Crystal  Symmetry  System  Method  Remark  Result  measured
Al4Zr2C5  R-3m  Pb substituting for Zr, 1 in 6  MS-PBEl  doubtful: it includes the strain energy of another functional's geometry  substitution energy 7.13 eV  -
wolframite-type scandium tantalate  P2/c, No. 13  Sc-site Pt, site fraction 1/4  DD-PBE0  -  theoretical widest gap near the Fermi level 1.830 eV; theoretical gap between filled and empty levels 1.830 eV; net spin moment of the cell 1 μB; largest spin moment on one atom 0.587 μB  -
MoCr4  I4/m  -  DFT (r2SCAN)  doubtful: the average over energy may be far from the value at the Fermi level itself, and can even change the other way  density of states within about 0.4 eV of the Fermi level 0.697 states/eV per atom  -
MgHgS2  Cm, No. 8  -  hybrid DFT (HSE06)  -  lattice constant a 13.59 Å; lattice constant b 4.113 Å; lattice constant c 7.045 Å; density 4.954 g/cm³; mean distance to the nearest neighbour 2.478 Å; β of the conventional cell 100.3 °  -
ScBN2(11-20) slab  P3m1, No. 156  9.1 Å thin film  hybrid DFT (HSE06)  -  ionization energy 2.98 eV  -
Sr2Zr2Sb2OF2  I4/mmm, No. 139  -  DFT-PBEsol  -  energy of formation -2.34 eV/atom  -
2H-indium arsenide  -  -  DFT (r2SCAN)  -  lattice constant a 4.309 Å; lattice constant c 7.084 Å  a = 4.274 Å (wurtzite)
TaTi2C3  P-3m1, No. 164  -  hybrid DFT (HSE06)  -  density of states within about 0.4 eV of the Fermi level 0.196 states/eV per atom  -